## (305)[010] symmetric tilt grain boundary in WSi2 with the C11b structure
DFT-r2SCAN results
remark: not checked against measurements; a lower structure may exist
σGB (grain boundary energy): 2.106 J m-2
excess volume per unit area: 0.25 angstrom

## Σ13 (510)[001] symmetric tilt grain boundary in CsCl-type RhAl
DFT-r2SCAN results
remark: not checked against measurements
grain boundary formation energy: 1.351 J m-2
excess volume per unit area: 0.41 angstrom

## Σ9 (111)/(-1-15)[1-10] asymmetric tilt grain boundary in L12 Al3Sc
RPBE results
remark: not checked against measurements
σGB (grain boundary energy): 0.715 J m-2

## the Σ9 (771)/(-5-57)[1-10] asymmetric tilt grain boundary in diamond-cubic Ge
DFT-PBEsol results
remark: not checked against measurements; a lower structure may exist
σGB (grain boundary energy): 0.355 J m-2

## Σ43 (556)[1-10] symmetric tilt grain boundary in bcc Mo
DFT-PBEsol results
remark: the same calculation in r2SCAN missed its lab check
σGB (grain boundary energy): 2.018 J m-2

## (31-42) twin boundary in WC-type WC
DFT-r2SCAN results
remark: not checked against measurements
grain boundary formation energy: 3.815 J m-2
excess volume per unit area: 0.18 angstrom

## Σ49 (853)[-111] symmetric tilt grain boundary in diamond-cubic Si
DFT-PBEsol results
remark: not checked against measurements; a lower structure may exist; may depend on the cell's size
σGB (grain boundary energy): 0.762 J m-2

## [1-100]-tilt (11-27) symmetric grain boundary in hexagonal close-packed zirconium
DFT-PBEsol results
remark: the same calculation in r2SCAN missed its lab check; may depend on the cell's size; the boundary is a wide layer
σGB (grain boundary energy): 0.663 J m-2